First-principles data

With DFT-PBEsol, we obtain for a substitutional Cu impurity at the Al site (Cu_Al) (site 1 of 2) in D022 TiAl3 in I4/mmm, no. 139 (1/27 substitution) a substitutional energy of 1.07 eV.

With PET-OMat-S (machine-learned potential), we obtain for the (10-10) surface of RhCo3Pt2 in P-3m1 (9.2 Å film) a γ_surf of 2.15 J m⁻².

With hybrid DFT (HSE06), we obtain for a neutral Cd vacancy (site 6 of 6) in Cd2SSe in Pmm2 (32-atom cell, from the pure elements) (remark: doubtful: it includes the strain energy of another functional's geometry) a defect formation enthalpy ΔH_f of 4.47 eV.

Calculations on a substitutional Sb impurity at the Te site (Sb_Te) in ordered Cd0.75Hg0.25Te in I-42m, no. 121 (1/16 substitution) with DFT (LDA) yield a calculated energy of the lowest unoccupied state relative to the highest occupied state of 0.000 eV.

Calculations on a substitutional Fe impurity at the Nb site (Fe_Nb) in 2H-NbSe2 in P63/mmc, no. 194 (1/8 substitution) with hybrid DFT (HSE06) (remark: doubtful: the cells may be in different spin or electronic states, so their differences needn't come from the stated change) yield an electronic DOS in a window of about ±0.4 eV centered on the Fermi energy of 0.188 states/eV per atom.

Calculations on ordered Al0.75Ga0.25Sb0.5As0.5 in Cmm2, no. 35 with AM05 yield a calculated E_gap of 0.43 eV.

With DFT-PBEsol, we obtain for the (110) surface plane of MgPtAs in F-43m, no. 216 (slab thickness = 8.6 Å) a γ_surf of 0.96 J m⁻².

Calculations on C15 TiCo2 in Fd-3m, no. 227 with DFT (LDA) yield an electronic DOS in a window of about ±0.4 eV centered on the Fermi energy of 1.423 states/eV per atom.

Calculations on La substituting for Ba in BaPd5 in P6/mmm (1 in 6) with r2SCAN+D3(BJ)+SOC yield an electronic DOS in a window of about ±0.4 eV centered on the Fermi energy of 0.822 states/eV per atom.

Calculations on LaZnSi in F222 with SOGGA yield a cell volume per atom of 21.3 Å3/atom.

With r2SCAN+D4, we obtain for the (11-20) surface plane of Sr2CN2F2 in P-3m1, no. 164 (slab thickness = 10.0 Å) an electron affinity of 0.77 eV.

Calculations on a neutral missing Sn atom (v_Sn) (site 3 of 4) in AuCu5Sn4Bi2 in P3m1, no. 156 (supercell of 36 atoms) with hybrid DFT (HSE06) yield an electronic DOS in a window of about ±0.4 eV centered on the Fermi energy of 0.320 states/eV per atom.